DFT results

With transition-state theory on rev-vdW-DF2//r²SCAN+rVV10, we obtain for Mo(CO)6 adsorbed on a full inhibitor layer of bis(dimethylamino)dimethylsilane (bound by SiMe2(NMe2)2 + H* → SiC4H12N* + C2H7N; 1.8 per nm²) on amorphous Al2O3 with 7.2×10¹⁴ OH/cm² (surface cell area 1.11 nm²) (remark: not checked against measurements; one patch of a glass that a learned potential made; the slab has a lower form; with estimated vibrations) a decadic logarithm of the molecular desorption rate constant in s⁻¹ at 150 °C of 12.6.
Calculations on tricarbonyl(2,3-dimethylbutadiene)ruthenium adsorbed on Si(100) (2×1) reconstructed surface with every dimer atom capped by one H (surface cell area 1.18 nm²) with transition-state theory on ωB97M-V//r²SCAN+rVV10 (remark: not checked against measurements) yield a decadic logarithm of the molecular desorption rate constant in s⁻¹ at 150 °C of 11.0 and a decadic logarithm of the molecular desorption rate constant in s⁻¹ at 250 °C of 12.4.
Calculations on dichlorobis(cyclopentadienyl)hafnium adsorbed on a full inhibitor layer of (dimethylamino)trimethylsilane (bound by SiMe3(NMe2) + H* → SiC3H9* + C2H7N; 2.8 per nm²) on amorphous SiO2 with 4.1 OH per nm² (1.45 nm² cell) with transition-state theory on rev-vdW-DF2//r²SCAN+rVV10 (remark: not checked against measurements; one patch of a glass that a learned potential made; the slab has a lower form; with estimated vibrations) yield a decadic logarithm of the molecular desorption rate constant in s⁻¹ at 150 °C of 12.4.
Calculations on methoxo(methyl)bis(methylcyclopentadienyl)hafnium adsorbed on a full inhibitor layer of butylphosphonic acid (bound by BuPO3H2 → PC4H10O3* + ½ H2; 5.7 per nm²) on bare Ru(0001) slab (surface cell area 1.57 nm²) with transition-state theory on optB88-vdW//r²SCAN+rVV10 (remark: not checked against measurements; the reference layer relaxed to a lower form; with estimated vibrations) yield a decadic logarithm of the molecular desorption rate constant in s⁻¹ at 150 °C of 9.3, a decadic logarithm of the molecular desorption rate constant in s⁻¹ at 250 °C of 11.2 and a decadic logarithm of the molecular desorption rate constant in s⁻¹ at 350 °C of 12.4.
With transition-state theory on r²SCAN+rVV10, we obtain for H2 adsorbed on a-Si3N4 with 4.3 NH2 and 4.3 NH groups per nm² after chemisorption of Mo(cht)(CO)3 as Mo(cht)(CO)2* with loss of CO (surface cell area 1.16 nm²) (remark: not checked against measurements; one patch of a glass that a learned potential made; the slab has a lower form) a decadic logarithm of the molecular desorption rate constant in s⁻¹ at 450 °C of 13.1.
With transition-state theory on optB88-vdW//r²SCAN+rVV10, we obtain for tetrakis(ethylmethylamido)hafnium adsorbed on a full inhibitor layer of 3-hexyne (bound by hexyne → C6H9* + ½ H2; 3.4 per nm²) on bare W(110) slab (surface cell area 1.48 nm²) (remark: not checked against measurements; with estimated vibrations) a decadic logarithm of the molecular desorption rate constant in s⁻¹ at 150 °C of 9.1, a decadic logarithm of the molecular desorption rate constant in s⁻¹ at 250 °C of 11.3 and a decadic logarithm of the molecular desorption rate constant in s⁻¹ at 350 °C of 12.7.
Calculations on dimethylbis(methylcyclopentadienyl)hafnium adsorbed on a full inhibitor layer of (dimethylamino)trimethylsilane (bound by SiMe3(NMe2) + H* → SiC3H9* + C2H7N; 2.5 per nm²) on amorphous HfO2 with 6.7×10¹⁴ OH/cm² (surface cell area 1.19 nm²) with transition-state theory on rev-vdW-DF2//r²SCAN+rVV10 (remark: not checked against measurements; one patch of a glass that a learned potential made; with estimated vibrations) yield a decadic logarithm of the molecular desorption rate constant in s⁻¹ at 150 °C of 11.9.
Calculations on H2 adsorbed on a full inhibitor layer of butylphosphonic acid (bound by BuPO3H2 + OH* → PC4H10O3* + H2O; 4.5 per nm²) on m-ZrO2(-111) hydroxylated with 4.5 bridging OH nm⁻² (surface cell area 1.33 nm²) with transition-state theory on HSE06-D3(BJ)//r²SCAN+rVV10 (remark: r2SCAN+rVV10 missed its lab check on layers' densities and losses; the reference surface relaxed to a lower form) yield a decadic logarithm of the molecular desorption rate constant in s⁻¹ at 150 °C of 11.8, a decadic logarithm of the molecular desorption rate constant in s⁻¹ at 250 °C of 11.8, a decadic logarithm of the molecular desorption rate constant in s⁻¹ at 350 °C of 11.7 and a decadic logarithm of the molecular desorption rate constant in s⁻¹ at 450 °C of 11.7.